Q: What does r2SCAN+U give for VBaF₄ (space group Cmc2₁)?
A: The volumetric mass density is 4.72 g/cm^3 and the energy above the convex hull of competing phases is -2 meV atom⁻¹.

Q: What does r2SCAN+rVV10 give for Pd₅Te₄ (space group P2₁/c)?
A: The volumetric mass density is 8.89 g/cm^3, the energy above the convex hull of competing phases is 122 meV atom⁻¹, the cohesive energy per atom is 3.84 eV/atom and the electronic density of states at the Fermi level N(E_F) is 0.57 per eV per atom.

Q: What does r2SCAN give for the ReNbBiO₆ (001) surface (space group P2₁)?
A: The specific surface energy is 0.86 J/m².

Q: What does r2SCAN give for GeRuO4 (space group P-421m)?
A: The net spin moment is 0.00 Bohr magnetons per atom.

Q: What does r2SCAN+DMFT at 600 K, paramagnetic give for Sr7LaGe2V6O24 (space group R-3m) (double counting: following, bands: r2scan, kelvin: 600)?
A: The charge gap of the paramagnetic DMFT solution is 0.0 eV, the largest PM-state long-lived site magnetic moment along one axis calculated with DMFT is 0.72 μ_B and the largest single-axis instantaneous local moment from dynamical mean-field theory is 1.62 μ_B.

Task: estimate the G0W0@r2SCAN result for C₂₆H₂₆O₂N₁₀S₁₄ (space group P1̄).
Answer: theoretical minimum direct gap minus fundamental gap from G0W0, excluding exciton binding 0.17 eV

Task: estimate the r2SCAN+U+rVV10 result for MoV₂O₇ (space group P1̄).
Answer: theoretical minimum direct band gap 0.17 eV

Task: estimate the HSE06 result for AlGaI₄ (space group P2₁/c).
Answer: net spin moment 0.00 Bohr magnetons per atom

Q: What does r2SCAN give for the Ru₂FeB (213̄0) surface (space group P6₃/mmc)?
A: The specific surface energy is 2.81 J/m².

Q: What does r2SCAN give for L10 PtCo (space group P4/mmm)?
A: The exothermicity of reaction with solid S is 0.94 eV per S atom and the mass of S taken up in step 1 relative to initial sample mass is 6.3 %.

Q: What does r2SCAN give for Ga₃PtSc₄ (space group Amm2)?
A: The formation energy from the elements is -0.85 eV/atom.

Q: What does r2SCAN+D4 give for GeSb₄Se₄ (space group P3̄m1)?
A: The bulk elastic modulus is 30 GPa.